First-principles data

Q: What does rMGGAC give for Pd_{Ir} in CuAu-type IrNb (1 in 16)?
A: The density of electronic states g(E) within roughly 0.4 eV on either side of the Fermi level is 0.753 states/eV per atom.

Task: estimate the MACE-MPA-0 (machine-learned potential) result for Ti3InO in Cmcm.
Answer: elastic Debye temperature θD 412.3 K

Task: estimate the PBEsol result for a neutral O vacancy in tetragonal ZrOS in P4/nmm (24-atom cell, from the pure elements).
Answer: energy of formation 4.47 eV

Q: What does r2SCAN give for V_{C}^{0} (site 1 of 5) in trigonal C5Si3TaTi in No. 156 (40-atom cell, from the pure elements)?
A: The energy of formation is 1.30 eV.

Task: estimate the PBEsol result for the (100) surface of Pu2Ni2In in P4/mbm (14.2 Å film) (remark: not the ground state).
Answer: work function Φ 3.06 eV

Task: estimate the PBEsol result for orthorhombic Ga12SSb6Sn3Te2 in No. 42.
Answer: V/N 28.3 A^3/atom

Task: estimate the HSE06 result for tetragonal BaBiCa in No. 129.
Answer: V/N 39.9 A^3/atom

Task: estimate the PBEsol result for the orthorhombic La2NiSn4(110) surface in No. 38 (6.4 Å film).
Answer: surface energy per unit area 0.92 J/m²

Q: What does HSE06 give for the hexagonal AsGe2Pd6(10-10) surface in No. 189 (11.9 Å film)?
A: The theoretical band-gap energy is 0.00 eV.

Q: What does HSE06 give for a neutral S vacancy (3-fold site) in PbCd5S2Se4 in Cm (36-atom cell, from the pure elements)?
A: The energy of formation is 2.56 eV.

Task: estimate the HISS+SOC result for the monoclinic MoN3Y(001) surface in No. 15 (11.5 Å film) (remark: doubtful: it includes the strain energy of another functional's geometry).
Answer: surface energy per unit area 1.64 J/m²

Task: estimate the HISS result for In_{Sc}^{0} (site 2 of 4) in orthorhombic In3N8Sc5 in No. 42 (48-atom cell).
Answer: theoretical largest gap near EF 3.169 eV and theoretical gap between the highest occupied and lowest unoccupied levels 3.169 eV